Computed values

BiSb$_3$S$_4$Br$_4$ (space group Pm) | PBE+D3 | orientationally averaged effective hole mass (harmonic average): 0.786 m0
Sb$_2$Te$_3$ (space group R$\bar{3}$m), 2D sheet, 1 ML | PBE+D3(BJ) | orientationally averaged effective hole mass (harmonic average): 0.217 m0
spinel CdIn$_2$O$_4$ (space group Fd$\bar{3}$m) | DFT-PBEsol (remark: doubtful) | orientationally averaged effective hole mass (harmonic average): 1.740 m0
GeSb$_2$Se$_2$Te$_2$ (space group R3m) | r2SCAN+rVV10 | orientationally averaged effective hole mass (harmonic average): 0.339 m0